DFT results

Q: What does r2SCAN on HSE06 geometries give for Ir_Al in AlN (charge -1, spin 3/2, about C3v symmetry, nucleus: N with 4 Al at 1.89 to 1.90 Å, 3.23 Å from the atom with the most spin) (remark: in a test radical the isotropic part was over 25% off the all-electron value)?
A: The ¹⁴N Fermi contact hyperfine constant is 2.38 MHz and the nitrogen-14 anisotropic hyperfine parameter (A∥ − a)/2 is 0.40 MHz.

Task: estimate the DD-PBE0 on HSE06 geometries result for K_Ga in GaN (charge 0, spin 1, about Cs symmetry, nucleus: N with 3 Ga at 1.94 to 1.96 Å and 1 K at 2.35 Å, with the most spin, mean of 2 alike).
Answer: ¹⁴N Fermi contact hyperfine constant 14.1 MHz, nitrogen-14 anisotropic hyperfine parameter (A∥ − a)/2 19.2 MHz, ¹⁴N NQCC 3.83 MHz and spin density integrated over the atom's Voronoi cell 0.805 electrons

Q: What does PBEsol on HSE06 geometries give for the (C_B + C_B) complex in hexagonal BN (at the measured lattice, charge +1, spin 1/2, about C2v symmetry, nucleus: N with 1 C at 1.39 Å and 2 B at 1.47 to 1.48 Å, 1.39 Å from the atom with the most spin, mean of 2 alike)?
A: The ¹⁴N Fermi contact hyperfine constant is -3.13 MHz, the nitrogen-14 anisotropic hyperfine parameter (A∥ − a)/2 is 1.71 MHz, the ¹⁴N NQCC is 2.43 MHz and the spin density integrated over the atom's Voronoi cell is 0.034 electrons.

Task: estimate the HSE result for the (Cu_i + N_O) complex in m-HfO2 (charge -1, spin 1/2, on the O site with 4 Hf at a mean 2.20 Å, about C1 symmetry, nucleus: N with 1 Cu at 2.11 Å and 4 Hf at 2.14 to 2.22 Å, part of the defect, 2.11 Å from the atom with the most spin) (remark: this charge is never the stable one).
Answer: ¹⁴N Fermi contact hyperfine constant 0.51 MHz, nitrogen-14 anisotropic hyperfine parameter (A∥ − a)/2 0.54 MHz, ¹⁴N NQCC 1.15 MHz, η_Q 0.34, spin density integrated over the atom's Voronoi cell 0.010 electrons and l = 1 component of the spin population in the atom's PAW sphere 0.004 electrons

Task: estimate the HSE result for Hg_Si in β-Si3N4 (charge -1, spin 1/2, about Cs symmetry, nucleus: N with 3 Si at 1.73 to 1.74 Å, 2.58 Å from the atom with the most spin).
Answer: ¹⁴N Fermi contact hyperfine constant 9.48 MHz, nitrogen-14 anisotropic hyperfine parameter (A∥ − a)/2 4.36 MHz, ¹⁴N NQCC -1.89 MHz, η_Q 0.16, spin density integrated over the atom's Voronoi cell 0.077 electrons and net s-electron spin within the atom's projector augmented-wave sphere 0.004 electrons

Task: estimate the PBEsol on HSE06 geometries result for a vanadium atom occupying a silicon lattice site in sinoite (Si2N2O) (charge -2, spin 3/2, about C1 symmetry, nucleus: N with 2 Si at 1.65 Å and 1 V at 2.05 Å, 2.05 Å from the atom with the most spin).
Answer: ¹⁴N Fermi contact hyperfine constant -3.04 MHz, nitrogen-14 anisotropic hyperfine parameter (A∥ − a)/2 0.35 MHz, ¹⁴N NQCC 1.05 MHz and spin density integrated over the atom's Voronoi cell 0.062 electrons

Task: estimate the HSE result for the (N_O + N_O) complex in hexagonal La2O3 (P-3m1) (charge -1, spin 1/2, on the O site with 6 La at a mean 2.73 Å and the O site with 4 La at a mean 2.39 Å, about Cs symmetry, nucleus: N with 4 La at 2.34 to 2.39 Å, part of the defect, 3.12 Å from the atom with the most spin) (remark: this charge is never the stable one).
Answer: ¹⁴N Fermi contact hyperfine constant 2.98 MHz, nitrogen-14 anisotropic hyperfine parameter (A∥ − a)/2 2.88 MHz, ¹⁴N NQCC 0.79 MHz, η_Q 0.29, spin density integrated over the atom's Voronoi cell 0.055 electrons and net s-electron spin within the atom's projector augmented-wave sphere 0.002 electrons

Task: estimate the HSE result for the (N_O + Hf_Al) complex in θ-Al2O3 (C2/m) (charge -1, spin 1/2, on the Al site with 6 O at a mean 1.93 Å and the O site with 4 Al at a mean 1.93 Å, about Cs symmetry, nucleus: N with 3 Al at 1.80 to 1.95 Å and 1 Hf at 2.02 Å, part of the defect, 2.02 Å from the atom with the most spin).
Answer: ¹⁴N Fermi contact hyperfine constant 0.71 MHz, nitrogen-14 anisotropic hyperfine parameter (A∥ − a)/2 0.27 MHz, ¹⁴N NQCC -1.43 MHz, η_Q 0.06, spin density integrated over the atom's Voronoi cell 0.000 electrons and l = 1 component of the spin population in the atom's PAW sphere -0.004 electrons